Calculated properties

When Cu2CdSiSe4 in Pmn21 is calculated with r2SCAN+rVV10, the εs is 10.
When cubic SnK2Cl6 is calculated with r²SCAN, the r2SCAN-calculated ε_inf is 2.83.
When orthorhombic Ni2Ti2ZrSc in No. 26 is calculated with r²SCAN, the magnetic moment is 0.0 μ_B/atom.
We ran rev-vdW-DF2 on trigonal PtTl2As2S6 in No. 147 and found that its magnetic moment is 0.0 μ_B/atom.